Computed values

Within DFT (r2SCAN), the recoil ejection of SiHCl2 from the surface of Si(100)-(2×1), with one H on each dimer atom, then modified (added HCl: 2.5 per nm²) (kick along the outward normal to the group SiHCl2 as a whole, which has 1 Si-Si bond to the surface and whose Si lies 1.08 Å below the highest atom, 1.18 nm² cell at 0 K) is found to have a length of its Si-Si bond to the surface (before the kick) of 2.33 Å, a mean Si-Cl bond length within the group (before the kick) of 2.05 Å, a Si-H bond length within the group (before the kick) of 1.48 Å and a group Bader charge q_Bader before recoil of -0.27 e.